compound; space group; case; theory; lattice parameter a [Å]; lattice parameter c [Å]; density [g cm⁻³]; average nearest-neighbor distance ⟨dNN⟩ [Å]; shortest Mg–X distance (X in the first shell) [Å]; longest Mg–X distance (X = first-shell neighbor) [Å]
Rb2CaMgSb2; P-4m2, #115; uniaxially strained by +0.5% along [001]; DFT-HSE06; 5.112; 8.640; 3.522; 3.332; 3.065; 3.065